First-principles data

At the MS2 level, AcHO2 (P21) (remark: doubtful) shows a hole mass (harmonic mean over directions) of 1.835 m_e.

According to PBEsol+D3, GaCd2CuS4 (I-42m) has a hole mass (harmonic mean over directions) of 0.546 m_e.

At the r2SCAN level, V2Ca3O8 (C2/m) shows a hole mass (harmonic mean over directions) of 2.353 m_e.

According to TPSS, AlRbSe2 (C2/c) has a hole mass (harmonic mean over directions) of 1.431 m_e and a median energy of the optical transitions of 6.479 eV.

At the AK13 level, Ga2AgLiS4 (I-4) (remark: doubtful) shows a hole mass (harmonic mean over directions) of 2.791 m_e.

At the r2SCAN level, orthorhombic antiperovskite Sr3SiO shows a hole mass (harmonic mean over directions) of 0.208 m_e.

According to optB88-vdW, RbAuS2 (P4/mbm) (remark: doubtful) has a hole mass (harmonic mean over directions) of 0.955 m_e.

According to LDA, a freestanding sheet of Sn4ZrS10 (C2/m) (2L) has a hole mass (harmonic mean over directions) of 0.342 m_e.

At the PBEsol level, Ag2Y2TeS3 (Cm) shows a hole mass (harmonic mean over directions) of 0.446 m_e, a shear modulus (Hill average) of 28.44 GPa, a Young's modulus (Hill average) of 74.54 GPa, a highest zone-centre vibration of the computed cell of 303.2 cm⁻¹, an energy of mixing from YAgS2 and YAgTe2 in the P-421m structure of 22.38 meV/atom and a Poisson's ratio (Hill average) of 0.310.

At the LDA level, Sn3SiGe4C8 (Fmm2) shows a hole mass (harmonic mean over directions) of 0.370 m_e.

According to r2SCAN+SOC, HfBaS3 (R-3c) has a hole mass (harmonic mean over directions) of 0.356 m_e.

According to r2SCAN, Cs2PbF6 (P-3m1) (remark: doubtful) has a hole mass (harmonic mean over directions) of 8.357 m_e.

At the AM05 level, Sr2GeO4 (I4/mmm) (remark: doubtful) shows a hole mass (harmonic mean over directions) of 1.331 m_e.

At the BEEF-vdW level, Cs4Pb2Cl4IBr3 (Amm2) shows a hole mass (harmonic mean over directions) of 0.593 m_e and an energy of mixing from Cs2PbCl2Br2 and Cs2PbCl2I2 in the I4/mmm structure of 1.816 meV/atom.

At the PBEsol level, AuAlS2 (C2/c) shows a hole mass (harmonic mean over directions) of 0.409 m_e, a shear modulus (Hill average) of 37.70 GPa, a Young's modulus (Hill average) of 98.32 GPa, a Poisson's ratio (Hill average) of 0.304 and a longitudinal speed of sound in a polycrystal of 4.559 km/s.

At the r2SCAN level, LiNa2Cs2Br5 (C2/m) (remark: doubtful) shows a hole mass (harmonic mean over directions) of 3.240 m_e.

According to PBEsol, Ba2CaB2S6 (C2/m) has a hole mass (harmonic mean over directions) of 0.646 m_e.

According to PBEsol, RhKTe2 (R3m) has a hole mass (harmonic mean over directions) of 0.566 m_e, a shear modulus (Hill average) of 23.06 GPa, a Young's modulus (Hill average) of 59.12 GPa, an elastic constant C11 of 95.83 GPa and an elastic constant C12 of 36.33 GPa.

According to r2SCAN, LuYCl2F4 (I4/mmm) (remark: doubtful) has a hole mass (harmonic mean over directions) of 2.377 m_e.

At the r2SCAN level, AgSbHF5 (I4mm) shows a hole mass (harmonic mean over directions) of 1.452 m_e.

According to r2SCAN+D3(BJ), Ca4H2F2Br3Cl (Fmm2) has a hole mass (harmonic mean over directions) of 1.423 m_e, a shear modulus (Hill average) of 21.81 GPa, a Young's modulus (Hill average) of 52.99 GPa, an energy of mixing from Ca2HFBr2 and Ca2HFCl2 in the P-4m2 structure of 5.765 meV/atom and a Poisson's ratio (Hill average) of 0.215.

At the r2SCAN+D3(BJ)-ATM level, V2Ca2O7 (C2/m) (remark: doubtful) shows a hole mass (harmonic mean over directions) of 3.618 m_e.

At the AM05 level, Zn2HgCdMg2Te6 (C2) shows a hole mass (harmonic mean over directions) of 0.245 m_e and an energy of mixing from MgHgZnTe3 and MgCdZnTe3 in the Imm2 structure of 0.494 meV/atom.

According to r2SCAN, Cd3Zn3S2Te2Se2 (Pm) has a hole mass (harmonic mean over directions) of 0.305 m_e and an energy of mixing from Cd3Zn3S2Se4 and Cd3Zn3S2Te4 in the Pm structure of -0.361 meV/atom.